Calculated properties

Compound; Space group; Case; Theory; Result
Co2Al2Ge; P-3m1; -; r2SCAN; "electron phonon coupling lambda 0.22; three lowest branches share of lambda 31 %; superconducting temperature 0.00 K; superconducting temperature anisotropic 0.00 K; Sommerfeld coefficient with phonon enhancement 8.3 mJ/(K² mol of formula units); states of both spins at Fermi level 0.57 per eV per atom"
double perovskite CaFeTi2O6; -; -; HSE06; "electronic permittivity 5.57; refractive index 2.36; birefringence 0.026; reflectance below the gap 0.164; electronic polarisability 15.3 Å³ per formula unit"
antiperovskite Sr3SnO; -; CB electrons; HSE06 with spin–orbit coupling; "highest power factor over relaxation time (300 K) 3.0 ×10¹⁰ W/(m K² s); highest power factor over relaxation time (600 K) 9.8 ×10¹⁰ W/(m K² s); highest power factor over relaxation time (900 K) 18 ×10¹⁰ W/(m K² s)"
Ag2IF·H2O; P2_1; -; r2SCAN+rVV10 and r2SCAN; "strongest Raman line 85 cm-1; strongest Raman line percent of area 43; strongest Raman line efficiency 1500 ×10⁻⁹ per cm per sr; total Raman efficiency 3500 ×10⁻⁹ per cm per sr; mean electronic permittivity 4.56"